First-principles data

Task: estimate the r²SCAN result for carbon at the Σ7 (321)[1̄11] symmetric tilt grain boundary in fcc rhodium (one solute per 0.81 nm² of boundary area) (remark: not checked against measurements; the host has moments that may be an artifact).
Answer: free-surface segregation energy from an interstitial site in bulk Rh (negative if bound) (solute at its most stable site on either fracture surface) -1.13 eV